Calculated properties

compound & symmetry & theory & remark & shear sound speed (polycrystalline) [km/s] & θ_D from the mean sound velocity [K] \\
\hline
BaCaIn2Al2Te8 & P422, #89 & MACE-MPA-0 (machine-learned potential) & - & 1.633 & 162.0 \\
NaCu2PSe2S2 & Fmm2, #42 & PET-OMAD-S (machine-learned potential) & - & 2.125 & 262.1 \\
LiAg2Al3Te6 & P31m, #157 & PET-OMAD-S (machine-learned potential) & - & 1.535 & 173.6 \\
BaCaSi4 & C222_1, #20 & HISS & - & 3.284 & 381.0 \\
Y2Zn4AlGa3 & C222, #21 & MACE-MPA-0 (machine-learned potential) & - & 2.749 & 344.5 \\
RbKPdBr2Cl2 & P2/m & AM05 & - & 1.472 & 151.1 \\
Sr6AsP3 & Cm & PET-MAD-S 1.6 (machine-learned potential) & doubtful: it relaxed to a cell whose proportions differ from the given one's by over 8% & 2.198 & 230.1 \\
CsRbBr4 & C2/m, #12 & PET-OMat-S+D3(BJ) (machine-learned potential) & - & 0.905 & 86.40 \\
CoPt5Ni2 & I4/mmm, #139 & PET-OMat-S (machine-learned potential) & - & 2.243 & 310.2 \\
CsRb3Na2P2 & P3m1, #156 & PBEsol & - & 1.663 & 169.6 \\
Li2CuVS3Se & Cm, #8 & MACE-MPA-0 (machine-learned potential) & - & 1.948 & 219.1 \\
Sc2RuFe & P4/mmm, #123 & PBEsol & - & 2.838 & 377.5 \\
Ti4CoCuAl4 & Amm2, #38 & HSE06 & - & 4.110 & 554.1 \\
Ni2PtB3 & C2/m & PET-OMat-S (machine-learned potential) & - & 2.491 & 389.2 \\
Ba2Ca2Zn2BiAs3 & Cm & MACE-MPA-0+D3(BJ) (machine-learned potential) & - & 1.988 & 218.1 \\
Fr2Ag5AuS4 & C2/m, #12 & r2SCAN & - & 1.095 & 114.1 \\